compound	system	theory	remark	shift of the vacuum level by the adsorbate (relative to the adsorbate-free surface) [eV]
α-cristobalite SiO2(101) with 4.9 single silanols per nm²	adsorbed product of the step O-SiMe2(NMe2)* + iPrOH → O-SiMe2(OiPr)* + HNMe2 (earlier: SiMe2(NMe2)2 binds at O-H and loses NMe2 as HNMe2), coverage 0.61 per nm²	r²SCAN on r²SCAN+rVV10 geometries	the product may have lower forms	-0.71
hydroxyl-terminated α-Al$_{2}$O$_{3}$(0001) at a bridging OH coverage of 15.3 nm⁻²	adsorbed product of the step O-H* + HfI4 → O-HfI3* + HI, 0.73 nm⁻² coverage	r²SCAN on r²SCAN+rVV10 geometries	the product may have lower forms	1.76